{"compound": "BaCaPBr", "space_group": "R3m", "method": "r²SCAN", "frequency of the lowest Γ-point optical mode (negative values denote imaginary frequencies) [1/cm]": 67.19, "average κL at 300 K [W/(m·K)]": 1.432, "300 K lattice thermal conductivity (LTC) transverse to the c axis [W/(m·K)]": 1.669, "c-axis component of the lattice thermal conductivity tensor at 300 K [W/(m·K)]": 0.959, "directionally averaged lattice thermal conductivity at 300 K without isotope scattering [W/(m·K)]": 1.439}
{"compound": "monoclinic Sr₂Ca₂Mg₂Sb₃As", "space_group": "Cm", "method": "GGA-PBEsol", "cell volume per atom [Å^3/atom]": 29.6}
{"compound": "beta-WP₂", "system": "(100) plane strained biaxially by -2%", "method": "HSEsol+SOC", "density of states N(E) averaged over approximately EF ± 0.2 eV [states/eV per atom]": 0.151, "E(ε) − E(0) [meV/atom]": 18.18, "avg. in-plane stress (+ = tension) [GPa]": -10.36}
{"compound": "orthorhombic CaSc₂PdPt", "space_group": "Cmcm", "method": "GGA-PBEsol", "cell volume per atom [Å^3/atom]": 22.0}
{"compound": "trigonal Nb₂W₄Mo₃", "space_group": "P3̄m1", "method": "GGA-PBEsol", "elastic modulus C33 [GPa]": 409.2, "elastic modulus C44 [GPa]": 140.7, "Poisson's ratio (Voigt–Reuss–Hill average)": 0.307, "longitudinal wave velocity of the polycrystalline aggregate [km/s]": 5.589, "aggregate shear-wave velocity VS [km/s]": 2.950, "θD from elastic constants [K]": 390.4}
{"compound": "tetragonal Sn₂C", "space_group": "I4̄m2", "method": "MS-B86bl", "E_form [eV/atom]": 0.74}
{"compound": "hexagonal TiN", "space_group": "P6₃/mmc", "system": "starting from the NiAs-type structure", "method": "GFN1-xTB (tight binding)", "total energy with respect to the NaCl-type structure [meV/atom]": 141.3}
{"compound": "trigonal MgLaPt₂Al₂", "space_group": "P3̄m1", "method": "r²SCAN", "E_form [eV/atom]": -1.03}
{"compound": "Cd3Mg2S3Se2", "space_group": "R3m", "method": "PET-OMat-S (machine-learned potential)", "elastic modulus C44 [GPa]": 14.59, "Poisson's ratio (Voigt–Reuss–Hill average)": 0.346, "longitudinal wave velocity of the polycrystalline aggregate [km/s]": 4.234, "aggregate shear-wave velocity VS [km/s]": 2.052, "θD from elastic constants [K]": 230.6}
{"compound": "rhombohedral LuInSe₂", "space_group": "R3m", "method": "r²SCAN", "frequency of the lowest Γ-point optical mode (negative values denote imaginary frequencies) [1/cm]": 37.58}
{"compound": "monoclinic Y₃LuB₄", "space_group": "Cm", "system": "(001) plane strained biaxially by +1.6%, remaining dimensions unchanged", "method": "GGA-PBEsol", "frequency of the lowest Γ-point optical mode (negative values denote imaginary frequencies) [1/cm]": 114.3}
{"compound": "tetragonal MoAg₈", "space_group": "I4/mmm", "method": "HSE", "cell volume per atom [Å^3/atom]": 18.0}
{"compound": "monoclinic Rh₁₀SnPb", "space_group": "C2/m", "method": "HISS", "calculated band gap [eV]": 0.00}
{"compound": "trigonal AuAs", "space_group": "P3̄m1", "method": "HSE12s", "calculated band gap [eV]": 0.00}
{"compound": "orthorhombic Cs₃TaS₂Se₂", "space_group": "Fmm2", "method": "GGA-PBEsol", "conduction-band effective mass [m_e]": 0.94}
{"compound": "tetragonal RuCu₈", "space_group": "I4/mmm", "method": "PET-OMat-S (machine-learned potential)", "frequency of the lowest Γ-point optical mode (negative values denote imaginary frequencies) [1/cm]": 132.3}